Computed values

## cubic C1 Ta1 in Fm-3m, freestanding 1.12-nm-thick (100)-oriented thin film, conduction along [001] at 300 K, 5 atomic planes thick
PBEsol + non-self-consistent spin-orbit coupling on rescaled r2SCAN geometries results
remark: not checked against measurements
Sharvin conductance per width GSh/W at a Fermi-level offset of -0.2 eV: 12.9 G₀/nm
Sharvin conductance per width GSh/W at a Fermi-level offset of -0.1 eV: 13.3 G₀/nm
Sharvin conductance per width GSh/W at a Fermi-level offset of +0.1 eV: 13.5 G₀/nm
Sharvin conductance per width GSh/W at a Fermi-level offset of +0.2 eV: 13.4 G₀/nm

## stibnite Sb2S3 in Pnma, interstitial P
HSE results
remark: a lower state may be missing; a charge may not be stable; this method missed its lab check
transition level ε(-1/-3) measured from the VBM: 1.61 eV
transition level ε(-1/-3) measured down from the CBM: 0.23 eV

## gaseous SiCl3(NiPr2), name: trichloro(diisopropylamino)silane
binary-encounter-Bethe (BEB) theory on G0W0 levels//ωB97X-D3(BJ) results
remark: not checked against measurements
total ionization cross section at an incident electron energy of 70 eV: 32.3 Å²
total ionization cross section at an incident electron energy of 100 eV: 31.2 Å²
total ionization cross section at an incident electron energy of 200 eV: 24.3 Å²
total ionization cross section at an incident electron energy of 500 eV: 14.1 Å²
total ionization cross section at an incident electron energy of 1000 eV: 8.46 Å²

## the reaction Rh(EtCp)(cod)* → Rh(cyclo[CCH2CH2CHCHCH2CH2CH])(EtCp)* + H* on Rh(211) precovered with 7.9 NH per nm², 1.78 nm² cell, cod: 1,5-cyclooctadiene
RPBE//rev-vdW-DF2 results
remark: it binds differently on the clean surface
ΔETS relative to the clean surface (gas-phase reference for both): 0.75 eV

## the reaction Ru(CO)5* + O* → Ru(CO)4* + CO2* on Ru(0001) precovered with 10.1 O per nm², 1.59 nm² cell
r2SCAN+rVV10//rev-vdW-DF2 results
remark: the same calculation in rev-vdW-DF2 missed its lab check on clean surfaces' barriers; an adsorbed state may be short-lived; the path may rise further; only an estimate, as no saddle converged
activation energy relative to the separately adsorbed reactants: 1.99 eV

## SiHCl3 on a free-standing WSe2 monolayer, coverage 0.66 × 10¹⁴ cm⁻², molecular state
r2SCAN+rVV10 results
remark: not checked against measurements
adsorption energy (negative if bound): -0.37 eV

## an extra H atom in amorphous Ti42C17N41, in one cell, at the highest saddle of the easiest endless path, with nearby atoms C 1.43, C 1.52, Ti 1.87, Ti 1.95 Å away
r²SCAN results
remark: a learned potential made the glass
net Bader charge of the hydrogen atom: 0.01 e
approximate partial molar volume of hydrogen (per atom): 5.1 Å³
displacement of the most displaced host atom (Ti): 0.45 Å

## pristine TiC(100), ordered monolayer of the phosphonic acid C6H7O3P (R-PO(OH)2 → RPO3H* + ½ H2, R = phenyl)
BEEF-vdW on rev-vdW-DF2 geometries results
remark: this kind of calculation missed its lab check
optimal packing density among 3.06, 3.57 and 4.29 (lowest energy per molecule): 3.57 molecules/nm²

## MnP-type NiSi with Mg substituted on Ni sites at the (011) twin boundary, Γ = 1/0.66 atoms/nm²
GGA-PBEsol results
remark: not checked against measurements
change in ideal work of separation per segregant atom, Rice-Wang thermodynamic model, segregant at its most favourable site on either fracture surface (negative if embrittling): -1.63 eV

## (101) surface of α-cristobalite SiO2 with 4.9 Q³ silanols/nm², band of the Si-O stretch of OH bonded to Si (mixed with the bend of OH bonded to Si; motion of the slab's own bonds; the higher in wavenumber of 2 such; one mode per cell) at the reacting site before the step O-SiMe3* + SiH2Cl2 → O-SiH2Cl* + SiMe3Cl (earlier: SiMe3(NMe2) binds at O-H and loses NMe2 as HNMe2), 1.6 nm² supercell
GGA-PBEsol results
avg. bond length (stretching bonds): 1.643 Å

## hydroxylated monoclinic HfO2(-111) surface (2.3 terminal OH/nm², 2.3 bridging OH/nm²), C atom (in C5CrO5; bonded to O and Cr; C-O 1.14 Å, C-Cr 1.93 Å; one of 4 alike) of the adsorbed product of the step Cr(CO)6 → Cr(CO)5* + CO, 0.76 nm⁻² coverage
PBEsol ΔSCF on r2SCAN+rVV10 geometries results
remark: not checked against measurements; the product may have lower forms; less sure, as electrons probably drifted into a level that the hole pulls down
XPS chemical shift of C 1s vs. C bonded to O and Cr in the free Cr(CO)6 molecule: -1.24 eV

## a free-standing (101) film of 8 cation layers cut from polar orthorhombic (Pca21) Hf0.5Zr0.5O2, polar axis c, Hf and Zr in alternate planes, at +1.5% biaxial strain, with 1 × (OH⁻ added on the positive face and H⁺ added on the negative face) per 38 Å² cell
HSE06 on r2SCAN+rVV10 geometries results
remark: this method missed its lab check; sensitive to the arrangement of H; the k-mesh can miss a band edge
bulk-referenced ionization potential of the positively polarized surface: 8.27 eV
ionisation potential from the bulk valence band maximum at the negatively polarised face: 6.52 eV